NaAuTe (sodium gold telluride) (No. 62), element: Na by r2SCAN+rVV10, harmonic => 1D u_rms(Na) at 298 K (r2SCAN+rVV10) 0.205 angstrom